formula	symmetry	method	result
La4AuBr5	C2/m	r2SCAN+rVV10	ε2 at 3 eV excluding the intraband (Drude) term 3.4; ε2 at 5 eV excluding the intraband (Drude) term 1.9
CaYPd2Si4	Amm2	DFT-r2SCAN	ε2 at 3 eV excluding the intraband (Drude) term 12; ε2 at 5 eV excluding the intraband (Drude) term 7.6
MnZn2Ga	P4/mmm	DFT-r2SCAN	ε2 at 0.5 eV excluding the intraband (Drude) term 20; ε2 at 0.75 eV excluding the intraband (Drude) term 22; ε2 at 1 eV excluding the intraband (Drude) term 28; ε2 at 1.25 eV excluding the intraband (Drude) term 24; ε2 at 1.5 eV excluding the intraband (Drude) term 22; ε2 at 2 eV excluding the intraband (Drude) term 17
ordered Sc2Mg0.5Zn2.5	P4/mmm, no. 123	DFT-r2SCAN	ε2 at 0.5 eV excluding the intraband (Drude) term 51; ε2 at 0.75 eV excluding the intraband (Drude) term 31; ε2 at 1 eV excluding the intraband (Drude) term 26; ε2 at 1.25 eV excluding the intraband (Drude) term 22; ε2 at 1.5 eV excluding the intraband (Drude) term 26; ε2 at 2 eV excluding the intraband (Drude) term 18
Sc4Ni2Cu3	P-3m1, no. 164	DFT-r2SCAN	ε2 at 0.5 eV excluding the intraband (Drude) term 81; ε2 at 0.75 eV excluding the intraband (Drude) term 59; ε2 at 1 eV excluding the intraband (Drude) term 42; ε2 at 1.25 eV excluding the intraband (Drude) term 26; ε2 at 1.5 eV excluding the intraband (Drude) term 17; ε2 at 2 eV excluding the intraband (Drude) term 11
Sr2Rh3PdGe4	P-4m2, no. 115	DFT-r2SCAN	ε2 at 3 eV excluding the intraband (Drude) term 7.0; ε2 at 5 eV excluding the intraband (Drude) term 5.7
Li5Hg3	Cmmm	DFT-r2SCAN	ε2 at 3 eV excluding the intraband (Drude) term 1.8; ε2 at 5 eV excluding the intraband (Drude) term 1.5
Cs3Sn4Br12	Im-3m, no. 229	r2SCAN+rVV10	ε2 at 3 eV excluding the intraband (Drude) term 4.9; ε2 at 5 eV excluding the intraband (Drude) term 3.2
LiPd6Be5	Immm	DFT-r2SCAN	ε2 at 3 eV excluding the intraband (Drude) term 11; ε2 at 5 eV excluding the intraband (Drude) term 4.9
Ti3CoNi2	P4/mmm, no. 123	DFT-r2SCAN	ε2 at 0.5 eV excluding the intraband (Drude) term 60; ε2 at 0.75 eV excluding the intraband (Drude) term 42; ε2 at 1 eV excluding the intraband (Drude) term 25; ε2 at 1.25 eV excluding the intraband (Drude) term 18; ε2 at 1.5 eV excluding the intraband (Drude) term 15; ε2 at 2 eV excluding the intraband (Drude) term 11
In3SbTe2	I4/mmm, no. 139	r2SCAN+rVV10	ε2 at 3 eV excluding the intraband (Drude) term 16; ε2 at 5 eV excluding the intraband (Drude) term 5.9
YFe3Ge2	P63/mmc, no. 194	DFT-r2SCAN	ε2 at 0.5 eV excluding the intraband (Drude) term 70; ε2 at 0.75 eV excluding the intraband (Drude) term 41; ε2 at 1 eV excluding the intraband (Drude) term 32; ε2 at 1.25 eV excluding the intraband (Drude) term 23; ε2 at 1.5 eV excluding the intraband (Drude) term 20; ε2 at 2 eV excluding the intraband (Drude) term 16
Ba2PtAu2	C2/m, no. 12	DFT-r2SCAN	ε2 at 3 eV excluding the intraband (Drude) term 9.1; ε2 at 5 eV excluding the intraband (Drude) term 4.9
NbCu	Cmcm	DFT-r2SCAN	ε2 at 0.5 eV excluding the intraband (Drude) term 90; ε2 at 0.75 eV excluding the intraband (Drude) term 68; ε2 at 1 eV excluding the intraband (Drude) term 43; ε2 at 1.25 eV excluding the intraband (Drude) term 39; ε2 at 1.5 eV excluding the intraband (Drude) term 34; ε2 at 2 eV excluding the intraband (Drude) term 22
Y2CoZnC	P4/mmm, no. 123	DFT-r2SCAN	ε2 at 0.5 eV excluding the intraband (Drude) term 58; ε2 at 0.75 eV excluding the intraband (Drude) term 30; ε2 at 1 eV excluding the intraband (Drude) term 20; ε2 at 1.25 eV excluding the intraband (Drude) term 17; ε2 at 1.5 eV excluding the intraband (Drude) term 17; ε2 at 2 eV excluding the intraband (Drude) term 16
Hf4AuGa3	Pmm2, no. 25	DFT-r2SCAN	ε2 at 3 eV excluding the intraband (Drude) term 9.7; ε2 at 5 eV excluding the intraband (Drude) term 9.6